DFT results

[DFT-r2SCAN] IrO₂ (P4₂/mnm), vacancy-mediated Au diffusion, on Ir's site, paired with a vacancy of Ir (remark: a structure wasn't relaxed in its final electronic state): q_Bader(Au) at the transition state = 1.36 e, transition-state gold magnetic moment = 0.12 μB, saddle-point relaxation volume = 4.5 Å³, closest Au-O contact in the saddle-point configuration = 1.97 angstrom
[DFT-r2SCAN] Ta4N3 (I4/mmm), Au migration by the interstitial mechanism, vacancy-ordered rock-salt structure: q_Bader(Au) at the transition state = -1.24 e, transition-state gold magnetic moment = 0 μB, saddle-point relaxation volume = 25.3 Å³, closest Au-Ta contact in the saddle-point configuration = 2.31 angstrom, closest Au-N contact in the saddle-point configuration = 2.64 angstrom
[DFT-r2SCAN] Au on Ru's site in amorphous Ru50Ti50, mean over sites (remark: a learned potential made the glass): electrons lost by Au according to Bader charge analysis = -1.33 e, V_Bader(Au) = 21.7 Å³, m_Au = 0 μB, dNN of Au = 2.63 angstrom
[DFT-r2SCAN] ZrSi2 (Cmcm), Au on Si's site, the lowest of the inequivalent sites: QTAIM atomic charge q(Au) = -1.08 e, Au site moment, m(Au) = 0 μB, relaxation volume = 3.6 Å³, shortest Au-Si interatomic distance = 2.59 angstrom, shortest Au-Zr interatomic distance = 2.91 angstrom